Simulation summary

Formula; Space group; System; Functional; Remark; Result
SnPb4SSe4 (100); I4/m; 9.5-Å-thick slab; PBEsol; -; surface energy per unit area 0.4 J m⁻²
CrCuSr2O3S (100); P4/nmm; 9.7-Å-thick slab; r²SCAN+rVV10; -; largest local magnetic moment (spin contribution) 2.454 μ_B
V3C; Pmmn; -; HISS; -; theoretical energy gap 0.0 eV
ordered RbMg0.5Zn0.5AuTe2; C222; -; OFR2; doubtful: it includes the strain energy of another functional's geometry; ΔH_mix relative to RbMgAuTe2 (Cmme) and RbZnAuTe2 (Cmme) -0.364 meV per atom
Ti3Pd2; P4/mmm; (110) surface, 4.0 Å film; PBEsol; -; E_vac − EF 4.1 eV
ZrNi3Ge2; P63/mmc; (10-10) surface, 3.4 Å film; HSE06; -; density of states N(E) averaged over approximately EF ± 0.2 eV 0.510 states/eV per atom
Ag2YbSi2; I4/mmm; Ag-site Li, sublattice concentration 1/10; PBEsol; doubtful: the average over energy may be far from the value at the Fermi level itself, and can even change the other way; density of states N(E) averaged over approximately EF ± 0.4 eV 2.470 states/eV per atom
CuPd2Hf; Pmmn; Hf-site Zr, sublattice concentration 1/8; HSE06; -; density of states N(E) averaged over approximately EF ± 0.4 eV 0.326 states/eV per atom
ordered W0.8Mo0.2S1.2Te0.8; Cm; -; MS0; doubtful: it includes the strain energy of another functional's geometry; heat of formation -0.5 eV atom⁻¹
YClBr2; C2/m; -; rVV10; -; lowest zone-center optical phonon frequency (negative if imaginary) 41.40 cm-1
ordered CoSe0.75S1.25; R3; -; r2SCAN; doubtful: the cells may be in different spin or electronic states, so their differences needn't come from the stated change; ΔH_mix relative to CoS2 (Pa-3) and CoSe2 (Pa-3) 85.98 meV per atom
Cd2ZnSSe2; P3m1; (11-20) surface, 8.3 Å film; r²SCAN+D4; -; surface energy per unit area 0.5 J m⁻²